Formula, Symmetry, Case, Theory, Surface energy [J/m²]
GaTi2TaO8, P2/c, (20-1) surface, DFT-r2SCAN, 1.29